formula & symmetry & functional & V/N [A^3/atom] \\
\hline
ScAu$_2$ & I4/mmm & BEEF-vdW & 19.2 \\